Within transition-state theory on optB88-vdW//r2SCAN+rVV10, MoOCl4 adsorbed on a full inhibitor layer of (dimethylamino)trimethylsilane (bound by SiMe3(NMe2) + H* → SiC3H9* + C2H7N; 2.7 per nm²) on amorphous Al₂O₃ with 7.2 OH per 100 Å² of surface (1.11 nm² cell) (remark: not checked against measurements; one patch of a glass that a learned potential made; the slab has a lower form; with estimated vibrations) is found to have an Arrhenius activation energy for molecular desorption (400 °C) of 0.77 eV, a log10(k_des/s⁻¹) for molecular desorption at 250 °C of 9.1, a log10(k_des/s⁻¹) for molecular desorption at 400 °C of 10.8 and a log10(k_des/s⁻¹) for molecular desorption at 550 °C of 11.8. MoO2Cl2 adsorbed on a full inhibitor layer of (dimethylamino)trimethylsilane (bound by SiMe3(NMe2) + H* → SiC3H9* + C2H7N; 3.4 per nm²), less one molecule per cell, on amorphous InGaZnO4 with 6.9 OH per nm² (1.16 nm² cell) was studied in transition-state theory on HSE06-D3(BJ)//r2SCAN+rVV10 (remark: not checked against measurements; one patch of a glass that a learned potential made; the slab has a lower form; with estimated vibrations), where its Arrhenius activation energy for molecular desorption (400 °C) equals 1.41 eV, its log10(k_des/s⁻¹) for molecular desorption at 250 °C equals 3.3, its log10(k_des/s⁻¹) for molecular desorption at 400 °C equals 6.4 and its log10(k_des/s⁻¹) for molecular desorption at 550 °C equals 8.3. MoO2Cl2 adsorbed on a full inhibitor layer of 1,2,4-triazole (bound by triazole + NH2* → C2H2N3* + NH3; 3.4 per nm²), less one molecule per cell, on non-crystalline Si₃N₄ with 4.3 surface NH₂ and 4.3 surface NH per square nanometer (1.16 nm² cell) was studied in transition-state theory on HSE06-D3(BJ)//r2SCAN+rVV10 (remark: not checked against measurements; one patch of a glass that a learned potential made; the slab has a lower form; with estimated vibrations), where its Arrhenius activation energy for molecular desorption (400 °C) equals 1.46 eV, its log10(k_des/s⁻¹) for molecular desorption at 250 °C equals 4.1, its log10(k_des/s⁻¹) for molecular desorption at 400 °C equals 7.2 and its log10(k_des/s⁻¹) for molecular desorption at 550 °C equals 9.2. Within transition-state theory on rev-vdW-DF2//r2SCAN+rVV10, MoCl5 adsorbed on a full inhibitor layer of pyridine (bound by pyridine → C5H4N* + ½ H2; 4.5 per nm²), less one molecule per cell, on clean TiN(100) surface (1.78 nm² cell) (remark: not checked against measurements; with estimated vibrations) is found to have an Arrhenius activation energy for molecular desorption (400 °C) of 2.36 eV, a log10(k_des/s⁻¹) for molecular desorption at 250 °C of -3.5, a log10(k_des/s⁻¹) for molecular desorption at 400 °C of 1.6 and a log10(k_des/s⁻¹) for molecular desorption at 550 °C of 4.8.